Simulation summary

Crystal & Symmetry & Case & Theory & Remark & m_e* [mₑ] \\
\hline
ordered Mg₀.₂Zn₀.₈Te & R3m & - & DFT-PBE & - & 0.09 \\
WMoS2Se2 & Cm & sheet, 1 layer & optB88-vdW & - & 0.44 \\
Na₅Ag₃Se₄ & P4̄3m & - & DFT-PBEsol & - & 0.09 \\
CdZn3S3Se & R3m & - & WC & - & 0.14 \\
ordered NaSbTe₁.₅Se₀.₅ & Pm & - & PW91 & - & 0.15 \\
ordered Ba₀.₅Sr₀.₅Hf₀.₇₅Zr₀.₂₅O₃ & P4mm & - & DFT-PBE & - & 0.48 \\
ScInAlN₃ & Cc & - & DFT-PBEsol & - & 0.43 \\
Al5P3Sb2 & C2 & - & WC & doubtful & 0.32 \\
HfGe₅N₄O₆ & Cm & - & r2SCAN+rVV10 & - & 0.29 \\
YTaBr8 & P2 & - & PBE+D3(BJ) & - & 1.68 \\
Ti₂CO₂ & I4̄m2 & freestanding sheet, 3 layers & PBE+D3(BJ) & - & 0.47 \\
ordered Ge₀.₅Si₀.₅O₂ & P321 & - & DFT-PBEsol & - & 0.58 \\
SnGe3I8 & R-3m & - & DFT (LDA) & - & 0.28 \\
Hf2SiGeO8 & C222 & - & DFT-PBE & - & 0.59 \\
K₂FCl & Pma2 & - & DFT-PBEsol & - & 0.52 \\
PtS2 & P-3m1 & sheet, 5 layers & DFT-r2SCAN & - & 0.37 \\
YLuO₃ & R3c & - & DFT-PBE & - & 0.45 \\
ordered In₀.₅Ga₀.₅Se & R3m & - & TPSS & - & 0.09 \\
Al2Ga2MgZnO8 & Imm2 & - & r2SCAN+rVV10 & - & 0.33 \\
ZrGeSi₄N₈ & Pm & - & DFT (LDA) & - & 0.77 \\
In₆Se₃Te₂S & Cm & - & PBE+D3(BJ) & doubtful: the gap is so narrow that the bands may be inverted & 0.07 \\
Sb₂Se₂Te & R3m & freestanding sheet, 1 layer & PBE+D3(BJ) & - & 0.11 \\
Ba₂SrTi₃O₉ & P3m1 & - & DFT-PBEsol & - & 0.81 \\
Al₃As₂P & Cmc2₁ & - & DFT-PBE & doubtful & 0.32 \\
Sc₅GaN₆ & C2/m & - & DFT-PBE & doubtful: the gap is so narrow that the bands may be inverted & 0.24 \\
BaSr₂Si₆N₂O₁₂ & P3̄ & - & DFT-PBEsol & - & 0.46 \\
B₄N₃P & R3̄m & - & r2SCAN+D3(BJ) & - & 0.70 \\
3R-molybdenum(IV) sulfide & - & freestanding sheet, 3 layers & non-SCC DFTB+LJ (tight binding) & - & 0.60 \\
Ta₃SbN₄O₄ & Cm & - & LAK & doubtful & 0.94 \\
ordered Mg₀.₄Hg₀.₄Zn₀.₂Te & Cm & - & WC & - & 0.07 \\
Bi₃SbTe₆ & Cm & freestanding sheet, 3 layers & r2SCAN+D3(BJ) & - & 0.11 \\
SbAsTa₂O₈ & Pnn2 & - & DFT (LDA) & - & 1.21 \\